DFT results

As4Co4Hf3 [Pm, no. 6]
functional: DFT-r2SCAN
density of states at the Fermi level: 0.35 per eV per atom

Ba2IrO6Ti [Fm-3m, no. 225]
functional: DFT-r2SCAN
density of states at the Fermi level: 0.32 per eV per atom

Al2GaSc9 [P4/mmm, no. 123]
functional: DFT-r2SCAN
density of states at the Fermi level: 0.72 per eV per atom

CuInTiTe3 [P21/m]
functional: r2SCAN+rVV10
density of states at the Fermi level: 0.11 per eV per atom

Rh3Ru3V2 [Pmmm, no. 47]
functional: DFT-r2SCAN
density of states at the Fermi level: 0.90 per eV per atom

Br2C2CeY [Cm, no. 8]
functional: r2SCAN+rVV10
density of states at the Fermi level: 0.39 per eV per atom

CuIr3Y2 [R-3m, no. 166]
functional: DFT-r2SCAN
density of states at the Fermi level: 0.70 per eV per atom

LaPd5Y4 [P4/mmm, no. 123]
functional: DFT-r2SCAN
density of states at the Fermi level: 0.62 per eV per atom

GeLa3Sn [Fmmm, no. 69]
functional: DFT-r2SCAN
density of states at the Fermi level: 0.24 per eV per atom

Rh2YZn2 [P4/mbm, no. 127]
functional: DFT-r2SCAN
density of states at the Fermi level: 0.24 per eV per atom

NiPd5Au2 [Pbam]
functional: DFT-r2SCAN
density of states at the Fermi level: 0.63 per eV per atom

Mg13Al16 [I-43m]
functional: DFT-r2SCAN
density of states at the Fermi level: 0.40 per eV per atom

Sc2Zr4In3N3 [C2/c]
functional: DFT-r2SCAN
density of states at the Fermi level: 0.25 per eV per atom

Al3RhScSi2Y2 [Amm2, no. 38]
functional: DFT-r2SCAN
density of states at the Fermi level: 0.28 per eV per atom

Se3SnTe [P6_3mc, no. 186]
functional: r2SCAN+rVV10
density of states at the Fermi level: 0.024 per eV per atom

CaN4Y2Zr [P2/m, no. 10]
functional: DFT-r2SCAN
density of states at the Fermi level: 0.011 per eV per atom